Calculated properties

DFT (r2SCAN) predicts that an O atom (of a hydroxyl; neighbours Ga at 1.90 Å (which has 4 O), Zn at 1.97 Å (4 O); H at 1.032 Å; 1.03 Å from the defect) at interstitial H (charge +1; as a hydroxyl; nearest metals Ga at 2.3 Å, Zn at 2.3 Å, Ga at 2.7 Å, Ga at 3.0 Å and Ga at 3.6 Å) in amorphous ternary oxide containing gallium and zinc in a mole ratio of 5 to 1 (remark: such values missed their lab check; a learned potential made the glass) has a ¹⁷O quadrupole coupling constant (C_Q) of 5.93 MHz and an EFG tensor asymmetry of 0.19.
DFT (r2SCAN) predicts that an O atom (bonded to 1 In, 1 Ga and 1 Zn; 3.82 Å from the defect) at interstitial H (charge +1; as a hydroxyl; nearest metals In at 2.3 Å, In at 2.6 Å, In at 2.7 Å, In at 2.9 Å and In at 3.3 Å) in amorphous InGaZnO_x (In/Ga/Zn molar ratio 3/1/1) (remark: such values missed their lab check; a learned potential made the glass; includes a lasting rearrangement of the glass) has a ¹⁷O quadrupole coupling constant (C_Q) of 5.57 MHz and an EFG tensor asymmetry of 0.41.
r²SCAN with semicore states gives an O atom (bonded to 3 Ga at 1.83 to 2.02 Å) in amorphous ternary oxide containing indium and gallium in a mole ratio of 1 to 5 (quenched structure 6, no defects) (remark: such values missed their lab check; a learned potential made the glass) a ¹⁷O quadrupole coupling constant (C_Q) of 4.15 MHz.
r²SCAN with semicore states predicts that an O atom (bonded to 2 Ga and 2 Zn at 1.85 to 2.32 Å) in amorphous ternary oxide containing gallium and zinc in a mole ratio of 1 to 1 (quenched structure 8, no defects) (remark: such values missed their lab check; a learned potential made the glass) has a ¹⁷O quadrupole coupling constant (C_Q) of 4.67 MHz.